Calculated properties

At the CCSD(T)//ωB97X-D3(BJ) level, the gas-phase DEA channel Y(NCO)₃ + e⁻ → Y(NCO)₂ + NCO⁻ (remark: not checked against measurements) shows a thermochemical threshold energy at 0 K of 1.77 eV.
According to r²SCAN+rVV10, the reaction B(C2H5)3(g) + NH2* → NH(B(C2H5)2)* + C2H6(g) (exchange with a surface group; the two bonds swap partners) at a surface In atom on otherwise hydrogen-covered InN(0001) surface (3/4 ML H, with an H-terminated In neighbour, 1.30 nm² supercell) (remark: the surface rearranged as it relaxed) has a length of the new B-N bond in the product of 1.41 Å.
At the rev-vdW-DF2 level, the band of the C-H stretch of CH3 bonded to C (the higher in wavenumber of 2 such; 2 modes per cell) at the reacting site after the step SiH3(NiPr2) → SiH3* + NiPr2* on bare Ru(0001) surface (1.0 nm² surface cell) (remark: such values missed their lab check in r2SCAN+rVV10; the product may have lower forms) shows a harmonic wavenumber (intensity-weighted mean) of 2963 cm-1.
According to rev-vdW-DF2, the band of the antisymmetric deformation of CH3 bonded to C (mixed with the scissor of CH2 bonded to two C; 2 modes per cell) at the reacting site after the step O-H* + Si(nPr)Cl3 → O-Si(nPr)Cl2* + HCl on hydroxylated α-Al₂O₃(0001) with a bridging OH density of 15.3 nm⁻² (1.4 nm² surface cell) (remark: such values missed their lab check in r2SCAN+rVV10; the product may have lower forms) has a harmonic wavenumber (intensity-weighted mean) of 1445 cm-1.
According to HSE06 (relaxed in HSE06) + transition-state theory with r²SCAN prefactors, a-In-Sn-O (In:Sn = 5:1) containing an H_i defect (model 4 (155 atoms/cell)) (remark: a learned potential made the glass; the activation energy is too high, to judge by measurements on In-Ga-Zn oxides) has a log10 of the defect's diffusivity in cm²/s (charge +1, at 100 °C) of -20.9, a log10 of the defect's diffusivity in cm²/s (charge +1, at 200 °C) of -16.8, a log10 of the defect's diffusivity in cm²/s (charge +1, at 300 °C) of -14.1 and a log10 of the defect's diffusivity in cm²/s (charge +1, at 400 °C) of -12.2.
At the harmonic transition-state theory on optB88-vdW//rev-vdW-DF2 level, the reaction Al(C2H5)3* → Al(C2H5)2* + C2H5* on Al-terminated θ-CuAl2(001) precovered with 6.2 C2H5 per nm² (1.46 nm² cell) (remark: the same calculation in rev-vdW-DF2 missed its lab check on clean surfaces' barriers; the layer has a lower arrangement that the search missed; the surface itself rearranges; the layer rearranges into a higher form than its reference, and a lower one may exist; may be too fast, as any rise to the separated fragments isn't counted) shows a log10 of the reaction probability per collision from the gas (300 °C, if the layer doesn't block it) of -23.9.
According to r²SCAN+rVV10, the reaction OH* + phenol → OPh* + H2O (surface group's replacement) on hydroxyl-terminated hexagonal La₂O₃(0001) with a surface OH density of 10.0 nm⁻² (1.20 nm² supercell) (remark: the product isn't quite the equation's) has a zero-point correction to the reaction energy (from the separated reactants to the separated products) of -0.08 eV.
According to rev-vdW-DF2, the band of the antisymmetric Mo-F stretch of F bonded to Mo and Rh (the lower in wavenumber of 2 such; one mode per cell) at the reacting site after the step MoF6 → MoF5* + F* on bare Rh(111) (1.0 nm² cell) (remark: the product may have lower forms) has a mean length of the stretching bonds of 2.035 Å.
According to PBEsol on r²SCAN geometries, Rh migration by the vacancy mechanism in ZrB2 (space group P6/mmm) (on Zr's site, paired with a vacancy of Zr) (remark: the same calculation in r2SCAN missed its lab check; may not be converged with the cell's size) has an activation energy of diffusion at a fixed vacancy concentration of 4.38 eV.
According to GGA-PBEsol, interstitial Be in MgO (space group Fm-3m) (in the lowest form on its migration path) (remark: not checked against measurements) has an isotropic principal value of the elastic dipole (positive if it expands the crystal) (charge +2, Fermi level at the valence band top) of 11.8 eV.
At the binary-encounter-Bethe (BEB) theory on G0W0 levels//ωB97X-D3(BJ) level, gaseous AsCl2(NHtBu) (name: (tert-butylamino)dichloroarsine) (remark: not checked against measurements) shows a total electron-impact ionization cross section at 10 eV of 0.0484 Å², a total electron-impact ionization cross section at 12 eV of 0.739 Å², a total electron-impact ionization cross section at 15 eV of 3.45 Å², a total electron-impact ionization cross section at 20 eV of 9.15 Å², a total electron-impact ionization cross section at 30 eV of 17.2 Å² and a total electron-impact ionization cross section at 50 eV of 23.5 Å².
At the rev-vdW-DF2 level, the band of the antisymmetric N-C stretch of CH3 bonded to N (mixed with the rock of CH3 bonded to N; the higher in wavenumber of 2 such; one mode per cell) at the reacting site before the step NMe2* + H* → HNMe2 (earlier: HNMe2 dissociates at a bond to H) on bare Ir(111) surface (1.0 nm² surface cell) (remark: such values missed their lab check in r2SCAN+rVV10) shows a harmonic wavenumber of 1106 cm-1.